In2GaAlS6 (P-6m2); PBE+D3(BJ)-ATM; electron effective mass: 0.09 m_e
S3 Sn1 Zn1 (P3m1, trigonal), initial symmetry: Cm (No. 8); PBE+D3(BJ); energy difference ΔE with respect to the P3m1 phase: 0.00 meV/atom
Ca2 O6 Ti1 Zr1 (P4/mmm, tetragonal); r²SCAN+rVV10; C33: 363.9 GPa; C44: 82.15 GPa
HfTiSi4 (Amm2), +2.4% uniaxial strain along [100]; DFT-LDA; density of states N(E) averaged over approximately EF ± 0.2 eV: 0.244 states/eV per atom